Simulation summary

rhombohedral Zr$_8$C$_4$O$_3$ (R$\bar{3}$m, no. 166); isotropic Eliashberg theory in r2SCAN; isotropic Eliashberg T$_c$ (r2SCAN): 0.5 K
orthorhombic TiCu$_3$Zn (Cmcm, no. 63); isotropic Eliashberg theory in r2SCAN; isotropic Eliashberg T$_c$ (r2SCAN): 0.0 K
Tc2Ge (I4/mmm); isotropic Eliashberg theory in r2SCAN; isotropic Eliashberg T$_c$ (r2SCAN): 2.7 K
hexagonal Sc$_3$Ni$_2$Zn$_3$ (P$\bar{6}$2m, no. 189); isotropic Eliashberg theory in r2SCAN; isotropic Eliashberg T$_c$ (r2SCAN): 2.3 K
orthorhombic SrPd$_4$As$_2$ (Cmmm, no. 65); isotropic Eliashberg theory in r2SCAN; isotropic Eliashberg T$_c$ (r2SCAN): 2.6 K
C49 HfGe$_2$; isotropic Eliashberg theory in r2SCAN; isotropic Eliashberg T$_c$ (r2SCAN): 0.0 K; vs lab value: superconducting temperature = 2.2 K
orthorhombic Ba$_3$Sn$_5$ (Cmcm, no. 63); isotropic Eliashberg theory in r2SCAN; isotropic Eliashberg T$_c$ (r2SCAN): 0.7 K
orthorhombic HfWSi (Pnma, no. 62); isotropic Eliashberg theory in r2SCAN; isotropic Eliashberg T$_c$ (r2SCAN): 0.0 K
tetragonal Hf$_2$Si (I4/mcm, no. 140); isotropic Eliashberg theory in r2SCAN; isotropic Eliashberg T$_c$ (r2SCAN): 0.0 K
rock-salt ZrN (Fm$\bar{3}$m, no. 225); isotropic Eliashberg theory in r2SCAN; isotropic Eliashberg T$_c$ (r2SCAN): 13.6 K; vs lab value: superconducting temperature = 10.7 K (B1, NaCl type)
monoclinic Pd$_5$P$_2$ (C2/c, no. 15); isotropic Eliashberg theory in r2SCAN; isotropic Eliashberg T$_c$ (r2SCAN): 0.6 K; vs lab value: Pd5P2 (phase not stated): superconducting temperature = 0.7 K
LaPd3S4 (Pm-3n); isotropic Eliashberg theory in r2SCAN; isotropic Eliashberg T$_c$ (r2SCAN): 0.5 K
tetragonal YPt$_7$Ge$_2$ (I4/mmm, no. 139); isotropic Eliashberg theory in r2SCAN; isotropic Eliashberg T$_c$ (r2SCAN): 0.0 K
orthorhombic Ni$_3$Sn (Pmmn, no. 59); isotropic Eliashberg theory in r2SCAN; isotropic Eliashberg T$_c$ (r2SCAN): 0.0 K
hexagonal Zr$_2$Ni$_{12}$P$_7$ (P$\bar{6}$, no. 174); isotropic Eliashberg theory in r2SCAN; isotropic Eliashberg T$_c$ (r2SCAN): 0.0 K
tetragonal NbPd$_5$Ag$_2$ (I4/mmm, no. 139); isotropic Eliashberg theory in r2SCAN; isotropic Eliashberg T$_c$ (r2SCAN): 0.0 K
cubic Sc$_4$Rh$_7$As$_6$ (Im$\bar{3}$m, no. 229); isotropic Eliashberg theory in r2SCAN; isotropic Eliashberg T$_c$ (r2SCAN): 0.7 K
monoclinic HfTi$_4$N$_4$ (C2/m, no. 12); isotropic Eliashberg theory in r2SCAN; isotropic Eliashberg T$_c$ (r2SCAN): 9.0 K
orthorhombic Nb$_3$GaC (Cmcm, no. 63); isotropic Eliashberg theory in r2SCAN; isotropic Eliashberg T$_c$ (r2SCAN): 1.7 K
monoclinic Sc$_5$HfN$_6$ (C2/m, no. 12); isotropic Eliashberg theory in r2SCAN; isotropic Eliashberg T$_c$ (r2SCAN): 0.0 K
orthorhombic Sr$_3$Sn$_5$ (Cmcm, no. 63); isotropic Eliashberg theory in r2SCAN; isotropic Eliashberg T$_c$ (r2SCAN): 1.0 K
Th2AsTe (R-3m); isotropic Eliashberg theory in r2SCAN; isotropic Eliashberg T$_c$ (r2SCAN): 0.3 K
PdSbTe (P213); isotropic Eliashberg theory in r2SCAN; isotropic Eliashberg T$_c$ (r2SCAN): 0.0 K; vs lab value: PdSbTe (phase not stated): superconducting temperature = 1.2 K
trigonal Nb$_2$C (P$\bar{3}$m1, no. 164); isotropic Eliashberg theory in r2SCAN; isotropic Eliashberg T$_c$ (r2SCAN): 0.0 K
hexagonal Mg$_4$Pt$_2$GaGe (P$\bar{6}$m2, no. 187); isotropic Eliashberg theory in r2SCAN; isotropic Eliashberg T$_c$ (r2SCAN): 0.0 K
NaPtGe3 (I4mm); isotropic Eliashberg theory in r2SCAN; isotropic Eliashberg T$_c$ (r2SCAN): 4.9 K
orthorhombic TaGe (Pnma, no. 62); isotropic Eliashberg theory in r2SCAN; isotropic Eliashberg T$_c$ (r2SCAN): 9.7 K
trigonal Sc$_3$Bi$_2$Se (P$\bar{3}$m1, no. 164); isotropic Eliashberg theory in r2SCAN; isotropic Eliashberg T$_c$ (r2SCAN): 0.0 K
HfZr3O (C2/m); isotropic Eliashberg theory in r2SCAN; isotropic Eliashberg T$_c$ (r2SCAN): 0.0 K
monoclinic HfTi$_5$C$_5$ (C2/m, no. 12); isotropic Eliashberg theory in r2SCAN; isotropic Eliashberg T$_c$ (r2SCAN): 0.0 K
Ba2Ni5Si4 (C2/m); isotropic Eliashberg theory in r2SCAN; isotropic Eliashberg T$_c$ (r2SCAN): 1.2 K
orthorhombic YPdGa (Pnma, no. 62); isotropic Eliashberg theory in r2SCAN; isotropic Eliashberg T$_c$ (r2SCAN): 0.9 K